{"compound": "Cl-doped Σ11(113)[11̄0] symmetric tilt grain boundary in bcc W", "system": "interstitial, 1.0 solute atoms per nm²", "method": "r2SCAN + Landauer transport", "remark": "this method missed its lab check on pure metals' clean boundaries; may not be converged", "Δγ_GB (specific resistance change from the clean GB) [fΩ m²]": 0.15, "resistance-area product [fΩ m²]": 1.49, "R̄ [%]": 56.1, "area-normalised Landauer conductance, G/A [×10¹⁵ S/m²]": 0.3766}
{"compound": "ruthenium-containing Σ = 3 (112)[11̄0] symmetrical tilt boundary in face-centred cubic Ir", "system": "substituting for Ir, 5.52 solute atoms per nm²", "method": "LAK + Landauer transport", "remark": "the same calculation in r2SCAN missed its lab check on pure metals' clean boundaries; the solute hardly binds there; the solute's site lies off the boundary plane; may not be converged", "Δγ_GB (specific resistance change from the clean GB) [fΩ m²]": 0.052, "resistance-area product [fΩ m²]": 0.655, "R̄ [%]": 56.3, "area-normalised Landauer conductance, G/A [×10¹⁵ S/m²]": 0.8597}
{"compound": "Co_Ni at the Σ7 (321)[1̄11] STGB in CsCl-type NiAl", "system": "1.09 solute atoms per nm²", "method": "r2SCAN + Landauer transport", "remark": "this method missed its lab check on pure metals' clean boundaries; what a magnetic solute adds depends strongly on the functional; the functionals differ on the solute's moment; may not be converged", "Δγ_GB (specific resistance change from the clean GB) [fΩ m²]": 0.083, "resistance-area product [fΩ m²]": 0.822, "R̄ [%]": 46.2, "area-normalised Landauer conductance, G/A [×10¹⁵ S/m²]": 0.5617}
{"compound": "Ta at the Σ11 STGB (boundary plane (332), tilt axis [11̄0]) in fcc Cu", "system": "substituting for Cu, 0.83 solute atoms per nm²", "method": "r2SCAN + Landauer transport", "remark": "this method missed its lab check on pure metals' clean boundaries; may not be converged", "Δγ_GB (specific resistance change from the clean GB) [fΩ m²]": 0.152, "resistance-area product [fΩ m²]": 0.334, "R̄ [%]": 27.3, "area-normalised Landauer conductance, G/A [×10¹⁵ S/m²]": 0.8157}